Zn2TeSe (P-4m2) by GGA-PBE => Γ-point frequency of the computational cell's topmost phonon branch 187.7 cm^-1
magnesium zinc oxide MgZn3O4 (Pm) by AM05 => volume per atom 12.0 Å³/atom
delafossite CuInO2 (R-3m), (11-20) surface, 5.0 Å film by GGA-PBE => CBM depth below vacuum 4.34 eV
TaNSe (P4/nmm) by GGA-PBE => volume per atom 14.0 Å³/atom
C54 TiSi2 (Fddd), neutral Si vacancy, under -3% of biaxial strain in the (010) plane, 36-atom cell by r²SCAN => DOS within ~0.4 eV of E_F 0.390 states/eV per atom
CoCu (P4/mmm) by GGA-PBE => bulk modulus B 166 GPa
W2MoGeSi5 (Cm) by GGA-PBE => a-axis length 7.936 angstrom, b lattice parameter 4.590 angstrom, c-axis length 7.946 angstrom, theoretical density 8.960 g/cc, ⟨d_NN⟩ 2.607 angstrom, lattice angle β of the conventional cell 119.9 °
potassium mercury arsenide K4HgAs2 (R-3m) by AM05 => theoretical E_gap 0.86 eV
A-type Y2O3(0001) (P-3m1), 11.6 Å slab by r²SCAN => CBM depth below vacuum 1.81 eV [expt.: Y2O3 (Ia-3): electron affinity 1.84 eV]
Si2GeC (P-4m2) by revTPSS (remark: doubtful: it includes the strain energy of another functional's geometry) => alloy formation enthalpy from the F-43m parent compounds SiC and SiGe 424.4 meV per atom
Mn-Ir compound Mn3Ir (P63/mmc), (0001)-oriented surface, 4.0 Å slab by MACE-MPA-0 (machine-learned potential) => specific surface energy 2.08 J m⁻²
scandium aluminum indium nitride Sc6Al3InN10 (Pm) by PET-MAD-S 1.6 (machine-learned potential) => volume per atom 10.5 Å³/atom
niobium tungsten silicide NbWSi4 (C2/m), (100)-oriented surface, 4.0 Å slab by PET-MAD-S 1.6 (machine-learned potential) => specific surface energy 1.93 J m⁻²
MnNbAs2 (P-3m1) by MACE-MPA-0 (machine-learned potential) (remark: without LO-TO splitting) => highest phonon wavenumber at q = 0 (without LO–TO splitting) 236 cm^-1
Hf3ZrMo8 (R3m) by GGA-PBEsol => DOS within ~0.4 eV of E_F 0.596 states/eV per atom
ScAlO3 (R32), Pb substituting for Al, 1 in 8 by GGA-PBEsol => total magnetic moment per cell 1 μB, largest on-site spin moment 0.143 μB